Compound  Symmetry  System  experiment  Method  E_vac − E_F [eV]
MnCo5Ga6  Immm  (001) surface, 12.0 Å film  -  r2SCAN+rVV10  4.68
hexagonal C40 TiSi₂  -  (11-20) surface, 3.9 Å thin film  TiSi2 (Fddd): work function = 3.95 eV  PBEsol  3.87